compound	method	remark	result
TiH2(101) [I4/mmm] deposited on Bi2OS2(001) [P4/nmm]	r²SCAN+rVV10	this method failed a lab check: work of separation	ideal work of separation 0.926 J m⁻²
CeO2(110) [Fm-3m] contacted by Cu3Au(110) [Pm-3m]	r²SCAN+rVV10 with HSE06 band edges	this method failed a lab check: a barrier's change between two metals on one substrate	n-type SBH 0.755 eV; p-type SBH 2.72 eV
a-Al0.7B0.3N deposited on GaN	dielectric-dependent PBE0	a learned potential made the glass	calculated electronic band gap of the insulating layer 4.56 eV
PtTeSe on HfSe2	r²SCAN+rVV10 with HSE06 band edges	this method failed a lab check: barrier for holes	valence band discontinuity ΔE_v (positive if higher in HfSe2) -0.222 eV
InPO4(011) [Cmcm]/MgSe(100) [Fm-3m] stack	r²SCAN+rVV10 with HSE06 band edges	-	valence band discontinuity ΔE_v (positive if higher in InPO4) -2.21 eV; conduction band discontinuity ΔE_c (positive if higher in InPO4) -0.214 eV
P63/mmc C(0001) on Fd-3m LaNi2(111)	r²SCAN+rVV10	-	smallest cross-interface atomic separation 2.13 Å
interface between V3Pd and a-HfO2	r2SCAN	a learned potential made the glass; this method failed a lab check: effective work function on HfO₂	gate electrode EWF 3.92 eV
KH(100) [Fm-3m] deposited on MoSe2(0001) [P63/mmc]	r²SCAN+rVV10	-	ideal work of separation 0.274 J m⁻²; smallest cross-interface atomic separation 3.48 Å; interface dipole -0.830 eV